- Sr2WReO6 (Fm-3m): GGA-PBE (remark: doubtful: it includes the strain energy of another functional's geometry) formation energy -2.19 eV per atom
- Nb2Se3 (P21/m), +2.4% uniaxial strain along [100]: PET-OMAD-S (machine-learned potential) energy relative to the unstrained cell 2.959 meV/atom, uniaxial stress, positive in tension 1.922 GPa
- SiGe3O8 (Immm), -1.5% biaxial strain in the (001) plane: rigid-ion Morse (force field) energy relative to the unstrained cell 8.876 meV/atom, mean in-plane stress, positive in tension -10.67 GPa
- orthorhombic Hf2 Ir1 O8 V1 (Cmm2), on the lattice of IrHf2NbO8: r2SCAN meta-GGA mean distance to the nearest neighbour 1.959 Å, mean distance from the V site to its 6 nearest neighbours 1.945 Å
- CrSBr (Pmmn), no spin: rev-vdW-DF2 volume 18.5 Å³ per atom
- orthorhombic ordered SrZr0.5Ti0.5O3 (Amm2): GGA-PBEsol formation energy -3.28 eV per atom
- rhombohedral C3 Si3 Sn2 Zr2 (R3m): rev-vdW-DF2 calculated band gap 0.00 eV
- rhombohedral Li2 O6 Sb1 Ta1 (R3), +1.5% shear strain between [0001] and [11-20]: DFT-LDA calculated smallest direct gap 3.445 eV
- rhombohedral Al1 In1 O3 (R32): GGA-PBE shear modulus (Hill average) 84.43 GPa, Young's modulus (Hill average) 220.2 GPa, elastic constant C11 331.1 GPa, elastic constant C12 157.4 GPa, elastic constant C13 108.7 GPa
- tetragonal Ba1 Ca1 O4 Ru1 (I4mm): GGA-PBEsol density of states within about 0.2 eV of the Fermi level 0.512 states/eV per atom
- S2 W1, isolated sheet, +3% biaxial strain in its plane: GGA-PBE work function 5.77 eV
- tetragonal Cu1 Ru1 Ta1 Ti1 (P4mm): GGA-PBE density of states within about 0.2 eV of the Fermi level 0.580 states/eV per atom, mean Fermi velocity 2.773 10⁵ m/s, Drude plasma energy (mean over directions) 3.344 eV, Drude plasma energy (in the basal plane) 3.655 eV, Drude plasma energy (along c) 2.612 eV, resistivity times mean free path, ρλ (mean over directions) 20.01 10⁻¹⁶ Ω m²